Calculated properties

r2SCAN+rVV10 gives FrK2As (No. 225) a calculated direct gap Eg^dir of 1.20 eV, a calculated SOC-corrected band gap of 1.10 eV and a calculated smallest same-k valence-to-conduction gap with SOC of 1.10 eV.